Computed values

With N12, we obtain for the (10-10) face of LiRhSe2 in #164 (6.5-Å-thick slab) a surface energy of 0.67 J/m².
With SG4, we obtain for the (010) surface of Hf2NiGe2 in C2/m (7.8 Å film) (remark: doubtful: it includes the strain energy of another functional's geometry) a surface energy of 2.36 J/m².
Calculations on the (110) surface of HfPd2Au in P4/mmm (7.3 Å film) with r²SCAN+SOC (remark: doubtful: it includes the strain energy of another functional's geometry) yield a surface energy of 1.40 J/m².
Calculations on the (100) face of LaZn3Si in #107 (4.2-Å-thick slab) with DFT (PBEsol) yield a surface energy of 1.33 J/m².
Calculations on the (100) face of LaAuO3 in #11 (15.3-Å-thick slab) with SevenNet-l3i5 (machine-learned potential) yield a surface energy of 0.47 J/m².
Calculations on the (001) face of Pd4Ag in #71 (20.8-Å-thick slab) with HISS (remark: doubtful: it includes the strain energy of another functional's geometry) yield a surface energy of 1.63 J/m².
With SevenNet-l3i5 (machine-learned potential), we obtain for the (010) surface of BaSr5O6 in C2/m (11.0 Å film) a surface energy of 1.14 J/m².
With DFT (PBEsol), we obtain for the (010) surface of TaNiP in Pnma (3.6 Å film) a surface energy of 2.37 J/m².